First-principles data

When Y substituting for La in hexagonal La₂O₃ (charge +1, spin 1/2, about C1 symmetry, nucleus: La with 7 O at 2.30 to 2.85 Å, 2.85 Å from the atom with the most spin) is calculated with r2SCAN on HSE06 geometries (remark: the isotropic part lacks core polarization), the isotropic part of the ¹³⁹La hyperfine tensor is -19.8 MHz and the anisotropic ¹³⁹La hyperfine coupling constant b (A∥ = a + 2b) is 8.26 MHz.